Computed values

Calculations on the reaction HCOOH* → HCOO* + H* on Ru(0001) precovered with 1.3 hfac per nm² (1.59 nm² cell, hfac: hexafluoroacetylacetonate) with rev-vdW-DF2 (remark: this method missed its lab check on clean surfaces' barriers; any barrier to entering the layer is left out) yield an energy of the transition state relative to the gas-phase reactant of -0.60 eV.